Crystal & Symmetry & Functional & Shear modulus G [GPa] & Young's modulus (Y) [GPa] \\
\hline
Al3AsS3 & C2221 & r2SCAN+rVV10 & 30 & 75 \\